Simulation summary

With r²SCAN+rVV10, we obtain for CaCN₂(01-12) on Bi₂O₂Se(101) a work of separation W_sep of 0.46 J/m², a d_min (film–substrate) of 2.52 Å and an interfacial dipole energy of 0.01 eV.